Computed values

compound & space group & functional & optical transition energy (median) [eV] \\
\hline
CdBiO$_2$I & #107 & HSE06+BSE & 4.888 \\